{"compound": "bare m-HfO2(-111) with adsorbed Si2Cl6", "system": "adsorbed without dissociation, 0.76/nm²", "method": "HSE06-D3//r²SCAN+rVV10", "remark": "not checked against measurements; at best metastable, as a reacted form is lower in r2SCAN+rVV10", "adsorption energy, defined as E(adsorbate/surface) − E(surface) − E(free adsorbate) [eV]": -2.82}
{"compound": "interstitial W inside the layer in free-standing monolayer WSe2 (2H) under 4% biaxial tension", "method": "rev-vdW-DF2", "remark": "not checked against measurements", "formation energy of the neutral defect relative to bulk bcc W [eV]": 3.30, "defect formation energy in the neutral charge state, W-rich limit [eV]": 3.30, "defect formation energy in the neutral charge state, Se-rich limit [eV]": 4.65}
{"compound": "amorphous Ga2O3", "system": "O atom (neighbours Ga at 1.80 Å (which has 4 O), Ga at 1.81 Å (5 O), Ga at 1.89 Å (4 O); 2.72 Å from the defect) at an O vacancy (charge +1; the missing O was bonded to 3 Ga; nearest metals Ga at 1.7 Å, Ga at 1.9 Å, Ga at 2.4 Å, Ga at 3.3 Å and Ga at 3.6 Å)", "method": "LAK on r²SCAN geometries", "remark": "not checked against measurements; a learned potential made the glass; this form is never the stable one in HSE06", "¹⁷O a_iso [MHz]": -64.2, "oxygen-17 principal hyperfine parameter A of smallest magnitude [MHz]": -56.3, "intermediate-magnitude principal value of the ¹⁷O hyperfine tensor [MHz]": -56.6, "largest-magnitude principal value of the ¹⁷O hyperfine tensor [MHz]": -79.8}
{"compound": "otherwise hydrogen-saturated 2×1 silicon (001) surface", "system": "band of the Si-Si stretch of SiH3 bonded to Si (mixed with the motion of the slab's own bonds; one mode per cell) at the reacting site after the step Si2H6(g) → SiH3* + SiH3* (at the two atoms of one dimer (bare Si and bare Ge)), 2.4 nm² surface cell", "method": "rev-vdW-DF2", "remark": "the product may have lower forms", "average interatomic distance in the bonds that stretch [Å]": 2.358}
{"compound": "SiClI2 on Si-terminated tetragonal MoSi2(112)", "method": "RPBE//rev-vdW-DF2", "remark": "the same calculation in rev-vdW-DF2 missed its lab check", "ΔE_form (ref. HCl(g), SiH4(g), HI(g), H2(g)) [eV]": -2.20}
{"compound": "initially clean Ag(100) after adsorption of 18.1 Br atoms per nm²", "system": "reaction Br(g) → Br(surface), 1.33 nm² supercell", "method": "rev-vdW-DF2//r²SCAN+rVV10", "remark": "r2SCAN+rVV10 missed its lab check; a rebuilt layer, which a real surface needn't reach", "mean differential reaction energy over the range from zero to this coverage [eV]": -2.40}
{"compound": "the reaction cyclo[CCHCHCHCH]* → CHCHCHCCH* on Ru(10-11)", "method": "harmonic transition-state theory on r²SCAN+rVV10//rev-vdW-DF2", "remark": "the same calculation in rev-vdW-DF2 missed its lab check on barriers", "log₁₀ of the forward rate constant k_f (s⁻¹) at 200 °C": 8.2, "log₁₀ of the forward rate constant k_f (s⁻¹) at 300 °C": 9.1, "log₁₀ of the forward rate constant k_f (s⁻¹) at 400 °C": 9.7, "lg(k_rev/s⁻¹) at 300 °C": 3.6}
{"compound": "a 4-layer stack of MoSe2 in AbA CaC AcA CbC stacking", "system": "sites lettered from the bottom, anions in capitals", "method": "DFT-LDA", "remark": "not checked against measurements", "valence band edge referenced to the upper vacuum level [eV]": -5.252, "E_CBM w.r.t. the vacuum above the top surface [eV]": -4.404}
{"compound": "(0001)-oriented 4H-SiC whose topmost Si atoms each carry one chemisorbed H", "system": "reaction Si-H* + BuSH → Si-SBu* + H2 (BuSH = butanethiol), supercell area 0.98 nm², p_gas = 10 Pa", "method": "transition-state theory on rev-vdW-DF2//r²SCAN+rVV10", "remark": "this method missed its lab check on sticking probabilities; on the hexagonally stacked one of this polytype's two terraces", "Arrhenius activation energy E_a with the adsorbed state as initial state, T = 250 °C [eV]": 2.04, "log10 of the rate constant from the adsorbed state in s⁻¹ at 250 °C": -7.9, "decadic logarithm of the reverse reaction rate constant, k in s⁻¹, at 250 °C": -12.2, "log10 of the probability of reaction per gas-surface collision at 250 °C": -21.8}
{"compound": "amorphous InGaZnO4", "system": "Zn atom (with a share of the trapped electrons; neighbours O at 1.94, 2.14 and 2.19 Å; nearest metal In at 2.58 Å; 3.68 Å from the defect) at interstitial H (charge -1; as a hydroxyl; nearest metals Ga at 2.5 Å, Ga at 2.5 Å, Zn at 2.6 Å, Zn at 3.0 Å and In at 3.3 Å)", "method": "DFT (r2SCAN)", "remark": "not checked against measurements; a learned potential made the glass; it may ionize in a larger cell; metals trap two of the electrons, and in HSE06 such forms are almost never as stable as charge +1; includes a lasting rearrangement of the glass; without the cell's charged background, about 0.2 eV higher per unit of positive charge; with the core hole its sign may differ", "Zn 1s BE shift (initial state only) vs. mean Zn BE of the defect-free film [eV]": 0.40, "Zn 1s binding energy shift in the initial-state approximation, relative to the same atom without the defect [eV]": -0.11}
{"compound": "amorphous 4:2:3 indium-gallium-zinc oxide", "system": "O atom (bonded to 2 In, 1 Ga and 1 Zn; 3.74 Å from the defect) at interstitial H (charge +1; as a hydroxyl; nearest metals Ga at 2.4 Å, Zn at 2.5 Å, In at 2.5 Å, Zn at 2.7 Å and In at 2.7 Å)", "method": "LAK on r²SCAN geometries", "remark": "such values missed their lab check; a learned potential made the glass; the sign means little, as η is near 1", "nuclear quadrupole coupling constant C_Q of ¹⁷O [MHz]": -2.13}
{"compound": "ligand-exchange intermediate for NbI5(g) + AlCl3(g) → NbClI4(g) + AlCl2I(g)", "system": "spin multiplicity 1, containing both the breaking and the forming bonds", "method": "ωB97X-D3(BJ)", "Al–I distance (bond formed in the reaction) [Å]": 2.57, "Mayer bond order for the aluminum–iodine bond established in the course of the reaction": 0.72}
{"compound": "adsorbed CO2 on Al/Ni-terminated NiAl(110)", "method": "rev-vdW-DF2", "change in zero-point energy upon adsorption [eV]": -0.01, "net atoms-in-molecules (AIM) charge of the adsorbate [e]": -1.46, "ΔΦ (after minus before adsorption) at one adsorbate per 0.94 nm² [eV]": 0.37, "highest harmonic vibrational frequency of the adsorbate [cm⁻¹]": 1292}
{"compound": "As in place of one Si atom 4.4 Å below the Si-terminated C54-TiSi2(111) surface", "system": "axes a < b < c", "method": "rev-vdW-DF2", "remark": "this method missed its lab check on pure metals; the clean surface is partly reconstructed", "substitution energy of As for Si (As referenced to gas-phase AsH3 minus 3/2 H2, Si to solid Si) [eV]": -0.73}
{"compound": "surface reaction Si(CH3)3(OH)_ads → Si(CH3)2(OH)_ads + CH3_ads over Mo(110)", "method": "harmonic transition-state theory on r²SCAN+rVV10//rev-vdW-DF2", "remark": "the same calculation in rev-vdW-DF2 missed its lab check on barriers; the saddle is mainly another motion than the bond's breaking", "log₁₀ of the forward rate constant k_f (s⁻¹) at 200 °C": 4.6, "log₁₀ of the forward rate constant k_f (s⁻¹) at 300 °C": 5.7, "log₁₀ of the forward rate constant k_f (s⁻¹) at 400 °C": 6.5, "common logarithm of the rate constant of the back reaction in s⁻¹ per site, at 300 °C and unit coverages": -2.7, "log10 of the fraction of gas-phase collisions with the surface that lead to reaction at 300 °C": -1.3}
{"compound": "gas-phase reaction HfCp2Cl2 + SiH3OH → Hf(OSiH3)Cp2Cl + HCl", "system": "second reactant: a molecular model of a lone silanol, in its smallest model; surface modeled: silica", "method": "transition-state theory with Eckart tunneling on PW6B95-D3(BJ)//ωB97X-D3(BJ)", "remark": "not checked against measurements", "common logarithm of the high-pressure limiting rate coefficient in cm³ molecule⁻¹ s⁻¹ at 100 °C": -16.3, "common logarithm of the high-pressure limiting rate coefficient in cm³ molecule⁻¹ s⁻¹ at 200 °C": -16.1, "common logarithm of the high-pressure limiting rate coefficient in cm³ molecule⁻¹ s⁻¹ at 300 °C": -15.9, "common logarithm of the high-pressure limiting rate coefficient in cm³ molecule⁻¹ s⁻¹ at 400 °C": -15.7}
{"compound": "wurtzite AlN co-doped with Ca (12.5% of cation sites) and Ti (12.5% of cation sites)", "system": "cell and ions relaxed to zero stress, single Al36Ca6Ti6N48 SQS cell", "method": "hybrid DFT (HSE06)", "low-frequency dielectric constant for E ⊥ c, clamped cell": 9.48, "ε_∥(0) for E ∥ c at fixed strain": 11.49}
{"compound": "amorphous Ga-Zn oxide (Ga:Zn = 5:1)", "system": "Zn atom (bonded to 4 O; 3.60 Å from the defect) at an O vacancy (charge 0; the missing O was bonded to 3 Ga; nearest metals Ga at 1.5 Å, Ga at 1.9 Å, Ga at 2.5 Å, Ga at 3.1 Å and Ga at 3.5 Å)", "method": "DFT (r2SCAN)", "remark": "not checked against measurements; a learned potential made the glass; with the core hole its sign may differ", "Zn 1s BE shift (initial state only) vs. mean Zn BE of the defect-free film [eV]": 0.13, "Zn 1s binding energy shift in the initial-state approximation, relative to the same atom without the defect [eV]": -0.15}
{"compound": "CaIn4Rh", "space_group": "Pmma", "system": "structure optimized with r2SCAN, axes chosen so that a > c > b", "method": "DFT (PBEsol)", "areal ballistic conductance for transport normal to the (111) plane [×10¹⁵ S/m²]": 0.296}
{"compound": "Al7InN8", "space_group": "Cm", "system": "tungsten-on-indium substitution, atomically ordered alloy", "method": "hybrid DFT (HSE06)", "remark": "spin-orbit coupling matters here, and is left out; less sure for a partly filled d or f shell; the host's gap may be too narrow", "ε(0/1-) − E_v [eV]": 4.42, "E_c − ε(0/1-) [eV]": 0.13}
{"compound": "cyclo[CH2CH2CH2CH2CH2CH]* ⟶ cyclo[CH2CH2CH2CH2CHCH]* + H* on RuAl(100) with Al termination", "method": "RPBE//rev-vdW-DF2", "remark": "not checked against measurements", "reaction energy for separately adsorbed reactants and products [eV]": 0.65}
{"compound": "a-SiO2 slab with 4.1 surface OH per nm²", "system": "reaction O-H* + Ir(acac)3 → O-Ir(acac)2* + Hacac (Ir(acac)3 = tris(acetylacetonato)iridium) at a full inhibitor layer of (dimethylamino)trimethylsilane (bound by SiMe3(NMe2) + H* → SiC3H9* + C2H7N; 2.8 per nm²), less one molecule per cell,, surface cell area 1.45 nm²", "method": "HSE06-D3(BJ)//r²SCAN+rVV10", "remark": "not checked against measurements; one patch of a glass that a learned potential made; the slab has a lower form", "reaction energy before product desorption, relative to the separated reactants [eV]": 0.47, "reaction energy from the separated reactants to the separated products [eV]": 1.33}
{"compound": "trisilicon tetranitride", "system": "primary knock-on silicon atom, β-Si3N4 lattice, 182 atoms, T = 0 K, one run, 35.7 eV primary knock-on atom with 4 bonds to N, launched about 3° off [10-10] at 51° to the vector to a bonded neighbour, aimed to miss the Si atom 2.8 Å ahead by 1.1 Å", "method": "RPBE on r²SCAN geometries", "remark": "not checked against measurements", "E_stored (relaxed defect configuration) [eV]": 13.14}
{"compound": "dissociation of gaseous Bi(SH) into Bi and SH", "method": "CCSD(T)//ωB97X-D3(BJ)", "remark": "not checked against measurements", "bond dissociation energy (BDE) at 0 K [eV]": 2.12}
{"compound": "Lu + Os system (two neutral atoms in free space)", "system": "lowest state found, E(AB) − E(A) − E(B)", "method": "scalar-relativistic CCSD(T)", "remark": "not checked against measurements; lacks spin-orbit coupling, which matters here", "interaction energy at a separation of 1.1 Å [eV]": 155.5, "interaction energy at a separation of 1.2 Å [eV]": 93.04, "interaction energy at a separation of 1.3 Å [eV]": 55.10, "interaction energy at a separation of 1.4 Å [eV]": 31.76, "interaction energy at a separation of 1.5 Å [eV]": 17.43, "interaction energy at a separation of 1.6 Å [eV]": 8.750}
{"compound": "amorphous Al2O3 with 7.2 OH per nm²", "system": "reaction OH* + pyrrole → NC4H4* + H2O, 1.11 nm² cell", "method": "HSE06-D3(BJ)//r²SCAN+rVV10", "remark": "r2SCAN+rVV10 missed its lab check on barriers; includes a surface proton's move; one patch of a glass that a learned potential made; other bonds change too; the slab has a lower form", "energy barrier with respect to the adsorbed state [eV]": 1.07}
{"compound": "gas-phase reaction BMe2(OH) → BMe2 + OH", "method": "a collision-limit estimate on PBE0-D3(BJ)", "remark": "not checked against measurements", "maximum possible log10 k∞ at 200 °C, k∞ in s⁻¹": -48.1, "maximum possible log10 k∞ at 300 °C, k∞ in s⁻¹": -36.4, "maximum possible log10 k∞ at 400 °C, k∞ in s⁻¹": -28.2}
{"compound": "the gas-phase dissociative electron attachment e⁻ + Hdmamp → (CH3)2NCH2C(CH3)2⁻ + OH", "system": "parent molecule: 1-dimethylamino-2-methyl-2-propanol", "method": "PBE0-D3(BJ)//ωB97X-D3(BJ)", "remark": "not checked against measurements", "0 K thermochemical limit for the reaction [eV]": 3.82}
{"compound": "a parallel bilayer of ZrSe2 in AbC BcA stacking", "system": "sites lettered from the bottom, anions in capitals", "method": "rev-vdW-DF2", "remark": "not checked against measurements", "valence band edge referenced to the upper vacuum level [eV]": -5.710, "E_CBM w.r.t. the vacuum above the top surface [eV]": -5.442}
{"compound": "interstitial cobalt within the layer of free-standing single-layer 2H-MoTe2", "method": "hybrid DFT (HSE06)", "stable charge state at midgap Fermi level [e]": 0.00, "maximum stable defect charge q_max [e]": 1, "smallest stable q (signed) [e]": -1}
{"compound": "Ge substituting for Sn in free-standing monolayer SnO", "method": "dielectric-dependent range-separated hybrid r²SCAN", "remark": "one charge is never the lowest in HSE06 (negative U); such values missed their lab check", "ε(1+/0) − E_v [eV]": 1.26, "E_c − ε(1+/0) [eV]": 4.36, "(+1/0) charge transition level relative to the vacuum level [eV]": -5.80}
{"compound": "gas-phase reaction BH2(OH) → BH(OH) + H", "method": "PBE0-D3(BJ)", "remark": "not checked against measurements", "BDE_298 [kJ/mol]": 416.9, "ΔS_rxn at 298 K and 1 bar [J/(mol K)]": 116}